DFT results

1. Zn12Pt7 (Pbam): r²SCAN+rVV10//rev-vdW-DF2 (remark: not checked against measurements) temperature-dependent free energy of formation evaluated at 200 °C in the harmonic approximation -0.519 eV per atom, temperature-dependent free energy of formation evaluated at 300 °C in the harmonic approximation -0.516 eV per atom, temperature-dependent free energy of formation evaluated at 400 °C in the harmonic approximation -0.513 eV per atom
2. alpha-V2O5 (Pmmn): RPBE//rev-vdW-DF2 (remark: not checked against measurements; has imaginary modes) harmonic formation free energy at 200 °C relative to solid V and gaseous O2 at 1 bar -1.828 eV per atom, harmonic formation free energy at 300 °C relative to solid V and gaseous O2 at 1 bar -1.764 eV per atom, harmonic formation free energy at 400 °C relative to solid V and gaseous O2 at 1 bar -1.701 eV per atom
3. VAl10 (Fd-3m): r²SCAN+rVV10//rev-vdW-DF2 (remark: not checked against measurements) temperature-dependent free energy of formation evaluated at 200 °C in the harmonic approximation -0.081 eV per atom, temperature-dependent free energy of formation evaluated at 300 °C in the harmonic approximation -0.079 eV per atom, temperature-dependent free energy of formation evaluated at 400 °C in the harmonic approximation -0.076 eV per atom
4. TaN (P-62m): r²SCAN+rVV10//rev-vdW-DF2 (remark: not checked against measurements) harmonic formation free energy at 200 °C relative to solid Ta and gaseous N2 at 1 bar -1.171 eV per atom, harmonic formation free energy at 300 °C relative to solid Ta and gaseous N2 at 1 bar -1.119 eV per atom, harmonic formation free energy at 400 °C relative to solid Ta and gaseous N2 at 1 bar -1.068 eV per atom
5. copper(I) iodide (CuI) (P63mc): rev-vdW-DF2 (remark: not checked against measurements) harmonic formation free energy at 200 °C relative to solid Cu and gaseous I2 at 1 bar -0.166 eV per atom, harmonic formation free energy at 300 °C relative to solid Cu and gaseous I2 at 1 bar -0.135 eV per atom, harmonic formation free energy at 400 °C relative to solid Cu and gaseous I2 at 1 bar -0.105 eV per atom
6. hexagonal niobium diboride: RPBE//rev-vdW-DF2 (remark: not checked against measurements) temperature-dependent free energy of formation evaluated at 200 °C in the harmonic approximation -0.715 eV per atom, temperature-dependent free energy of formation evaluated at 300 °C in the harmonic approximation -0.713 eV per atom, temperature-dependent free energy of formation evaluated at 400 °C in the harmonic approximation -0.712 eV per atom
7. orthorhombic ditungsten carbide: r²SCAN+rVV10//rev-vdW-DF2 (remark: not checked against measurements) temperature-dependent free energy of formation evaluated at 200 °C in the harmonic approximation -0.044 eV per atom, temperature-dependent free energy of formation evaluated at 300 °C in the harmonic approximation -0.046 eV per atom, temperature-dependent free energy of formation evaluated at 400 °C in the harmonic approximation -0.049 eV per atom
8. beta-Nb2N (P-31m): rev-vdW-DF2 (remark: not checked against measurements) harmonic formation free energy at 200 °C relative to solid Nb and gaseous N2 at 1 bar -0.859 eV per atom, harmonic formation free energy at 300 °C relative to solid Nb and gaseous N2 at 1 bar -0.823 eV per atom, harmonic formation free energy at 400 °C relative to solid Nb and gaseous N2 at 1 bar -0.787 eV per atom
9. Pt2B (P63/mmc): rev-vdW-DF2 (remark: not checked against measurements) temperature-dependent free energy of formation evaluated at 200 °C in the harmonic approximation -0.202 eV per atom, temperature-dependent free energy of formation evaluated at 300 °C in the harmonic approximation -0.207 eV per atom, temperature-dependent free energy of formation evaluated at 400 °C in the harmonic approximation -0.213 eV per atom
10. tantalum pentachloride (TaCl5) (C2/m): rev-vdW-DF2 (remark: not checked against measurements; has imaginary modes) harmonic formation free energy at 200 °C relative to solid Ta and gaseous Cl2 at 1 bar -1.192 eV per atom, harmonic formation free energy at 300 °C relative to solid Ta and gaseous Cl2 at 1 bar -1.129 eV per atom, harmonic formation free energy at 400 °C relative to solid Ta and gaseous Cl2 at 1 bar -1.067 eV per atom
11. Zr2Al3 (Fdd2): RPBE//rev-vdW-DF2 (remark: not checked against measurements) temperature-dependent free energy of formation evaluated at 200 °C in the harmonic approximation -0.487 eV per atom, temperature-dependent free energy of formation evaluated at 300 °C in the harmonic approximation -0.481 eV per atom, temperature-dependent free energy of formation evaluated at 400 °C in the harmonic approximation -0.475 eV per atom
12. rock-salt rhodium monohydride: r²SCAN+rVV10//rev-vdW-DF2 (remark: not checked against measurements) harmonic formation free energy at 200 °C relative to solid Rh and gaseous H2 at 1 bar 0.112 eV per atom, harmonic formation free energy at 300 °C relative to solid Rh and gaseous H2 at 1 bar 0.135 eV per atom, harmonic formation free energy at 400 °C relative to solid Rh and gaseous H2 at 1 bar 0.157 eV per atom
13. Sc7Cl12 (R-3): RPBE//rev-vdW-DF2 (remark: not checked against measurements; has imaginary modes; its phonons are doubtful; open d shells are described poorly without a U) harmonic formation free energy at 200 °C relative to solid Sc and gaseous Cl2 at 1 bar -1.414 eV per atom, harmonic formation free energy at 300 °C relative to solid Sc and gaseous Cl2 at 1 bar -1.363 eV per atom, harmonic formation free energy at 400 °C relative to solid Sc and gaseous Cl2 at 1 bar -1.312 eV per atom
14. NiSi2 (Fm-3m): r²SCAN+rVV10//rev-vdW-DF2 (remark: not checked against measurements) temperature-dependent free energy of formation evaluated at 200 °C in the harmonic approximation -0.365 eV per atom, temperature-dependent free energy of formation evaluated at 300 °C in the harmonic approximation -0.366 eV per atom, temperature-dependent free energy of formation evaluated at 400 °C in the harmonic approximation -0.367 eV per atom
15. Ir4Si5 (P21/m): optB88-vdW//rev-vdW-DF2 (remark: not checked against measurements) temperature-dependent free energy of formation evaluated at 200 °C in the harmonic approximation -0.580 eV per atom, temperature-dependent free energy of formation evaluated at 300 °C in the harmonic approximation -0.580 eV per atom, temperature-dependent free energy of formation evaluated at 400 °C in the harmonic approximation -0.580 eV per atom
16. Nb2F5 (Im-3m): r²SCAN+rVV10//rev-vdW-DF2 (remark: not checked against measurements; has imaginary modes; open d shells are described poorly without a U) harmonic formation free energy at 200 °C relative to solid Nb and gaseous F2 at 1 bar -2.739 eV per atom, harmonic formation free energy at 300 °C relative to solid Nb and gaseous F2 at 1 bar -2.679 eV per atom, harmonic formation free energy at 400 °C relative to solid Nb and gaseous F2 at 1 bar -2.620 eV per atom
17. Ru2Si3 (Pbcn): rev-vdW-DF2 (remark: not checked against measurements) temperature-dependent free energy of formation evaluated at 200 °C in the harmonic approximation -0.580 eV per atom, temperature-dependent free energy of formation evaluated at 300 °C in the harmonic approximation -0.580 eV per atom, temperature-dependent free energy of formation evaluated at 400 °C in the harmonic approximation -0.579 eV per atom
18. PtI4 (Pbca): rev-vdW-DF2 (remark: not checked against measurements) harmonic formation free energy at 200 °C relative to solid Pt and gaseous I2 at 1 bar -0.118 eV per atom, harmonic formation free energy at 300 °C relative to solid Pt and gaseous I2 at 1 bar -0.055 eV per atom, harmonic formation free energy at 400 °C relative to solid Pt and gaseous I2 at 1 bar 0.008 eV per atom
19. wurtzite copper hydride: r²SCAN+rVV10//rev-vdW-DF2 (remark: not checked against measurements) harmonic formation free energy at 200 °C relative to solid Cu and gaseous H2 at 1 bar 0.239 eV per atom, harmonic formation free energy at 300 °C relative to solid Cu and gaseous H2 at 1 bar 0.266 eV per atom, harmonic formation free energy at 400 °C relative to solid Cu and gaseous H2 at 1 bar 0.294 eV per atom
20. L12 NbZn3 (Pm-3m): RPBE//rev-vdW-DF2 (remark: not checked against measurements) temperature-dependent free energy of formation evaluated at 200 °C in the harmonic approximation -0.105 eV per atom, temperature-dependent free energy of formation evaluated at 300 °C in the harmonic approximation -0.097 eV per atom, temperature-dependent free energy of formation evaluated at 400 °C in the harmonic approximation -0.088 eV per atom
21. hexagonal copper(I) phosphide: optB88-vdW//rev-vdW-DF2 (remark: not checked against measurements) free energy of formation from the elements (solid Cu + black phosphorus) at 200 °C, harmonic approximation -0.027 eV per atom, free energy of formation from the elements (solid Cu + black phosphorus) at 300 °C, harmonic approximation -0.036 eV per atom, free energy of formation from the elements (solid Cu + black phosphorus) at 400 °C, harmonic approximation -0.044 eV per atom
22. tungsten oxytetrachloride (WOCl4) (I4): RPBE//rev-vdW-DF2 (remark: not checked against measurements; has imaginary modes) Gibbs free energy of formation at 200 °C in the harmonic approximation, from solid W, O2 gas at 1 bar and Cl2 gas at 1 bar -0.788 eV per atom, Gibbs free energy of formation at 300 °C in the harmonic approximation, from solid W, O2 gas at 1 bar and Cl2 gas at 1 bar -0.723 eV per atom, Gibbs free energy of formation at 400 °C in the harmonic approximation, from solid W, O2 gas at 1 bar and Cl2 gas at 1 bar -0.659 eV per atom
23. MnP-type iridium monosilicide (Pnma): r²SCAN+rVV10//rev-vdW-DF2 (remark: not checked against measurements; has imaginary modes) temperature-dependent free energy of formation evaluated at 200 °C in the harmonic approximation -0.732 eV per atom, temperature-dependent free energy of formation evaluated at 300 °C in the harmonic approximation -0.734 eV per atom, temperature-dependent free energy of formation evaluated at 400 °C in the harmonic approximation -0.736 eV per atom
24. Ta3N5 (Cmcm): RPBE//rev-vdW-DF2 (remark: not checked against measurements) harmonic formation free energy at 200 °C relative to solid Ta and gaseous N2 at 1 bar -0.607 eV per atom, harmonic formation free energy at 300 °C relative to solid Ta and gaseous N2 at 1 bar -0.551 eV per atom, harmonic formation free energy at 400 °C relative to solid Ta and gaseous N2 at 1 bar -0.495 eV per atom
25. V5P3 (P63/mcm): optB88-vdW//rev-vdW-DF2 (remark: not checked against measurements) free energy of formation from the elements (solid V + black phosphorus) at 200 °C, harmonic approximation -0.707 eV per atom, free energy of formation from the elements (solid V + black phosphorus) at 300 °C, harmonic approximation -0.700 eV per atom, free energy of formation from the elements (solid V + black phosphorus) at 400 °C, harmonic approximation -0.693 eV per atom
26. Ni23B6 (Fm-3m): RPBE//rev-vdW-DF2 (remark: not checked against measurements) temperature-dependent free energy of formation evaluated at 200 °C in the harmonic approximation -0.196 eV per atom, temperature-dependent free energy of formation evaluated at 300 °C in the harmonic approximation -0.198 eV per atom, temperature-dependent free energy of formation evaluated at 400 °C in the harmonic approximation -0.200 eV per atom
27. zirconium triiodide (ZrI3) (P63/mcm): r²SCAN+rVV10//rev-vdW-DF2 (remark: not checked against measurements; has imaginary modes) harmonic formation free energy at 200 °C relative to solid Zr and gaseous I2 at 1 bar -1.117 eV per atom, harmonic formation free energy at 300 °C relative to solid Zr and gaseous I2 at 1 bar -1.059 eV per atom, harmonic formation free energy at 400 °C relative to solid Zr and gaseous I2 at 1 bar -1.001 eV per atom
28. quartz (silica) (P3221): optB88-vdW//rev-vdW-DF2 (remark: not checked against measurements) harmonic formation free energy at 200 °C relative to solid Si and gaseous O2 at 1 bar -2.632 eV per atom, harmonic formation free energy at 300 °C relative to solid Si and gaseous O2 at 1 bar -2.570 eV per atom, harmonic formation free energy at 400 °C relative to solid Si and gaseous O2 at 1 bar -2.507 eV per atom
29. dicobalt boride (Co2B) (I4/mcm): r²SCAN+rVV10//rev-vdW-DF2 (remark: not checked against measurements) temperature-dependent free energy of formation evaluated at 200 °C in the harmonic approximation -0.235 eV per atom, temperature-dependent free energy of formation evaluated at 300 °C in the harmonic approximation -0.238 eV per atom, temperature-dependent free energy of formation evaluated at 400 °C in the harmonic approximation -0.240 eV per atom
30. γ-Ni31Si12: RPBE//rev-vdW-DF2 (remark: not checked against measurements) temperature-dependent free energy of formation evaluated at 200 °C in the harmonic approximation -0.473 eV per atom, temperature-dependent free energy of formation evaluated at 300 °C in the harmonic approximation -0.476 eV per atom, temperature-dependent free energy of formation evaluated at 400 °C in the harmonic approximation -0.478 eV per atom
31. B20 CoSi (P213): optB88-vdW//rev-vdW-DF2 (remark: not checked against measurements) temperature-dependent free energy of formation evaluated at 200 °C in the harmonic approximation -0.467 eV per atom, temperature-dependent free energy of formation evaluated at 300 °C in the harmonic approximation -0.465 eV per atom, temperature-dependent free energy of formation evaluated at 400 °C in the harmonic approximation -0.463 eV per atom
32. heptascandium decachloride (Sc7Cl10) (C2/m): RPBE//rev-vdW-DF2 (remark: not checked against measurements; has imaginary modes; open d shells are described poorly without a U) harmonic formation free energy at 200 °C relative to solid Sc and gaseous Cl2 at 1 bar -1.393 eV per atom, harmonic formation free energy at 300 °C relative to solid Sc and gaseous Cl2 at 1 bar -1.346 eV per atom, harmonic formation free energy at 400 °C relative to solid Sc and gaseous Cl2 at 1 bar -1.300 eV per atom